Calculated properties

AcOF (R-3m) by HSE06 → calculated electronic band gap 5.35 eV
CdMn₂O₃ (No. 9) by r2SCAN+U → net magnetization 0.00 μB/atom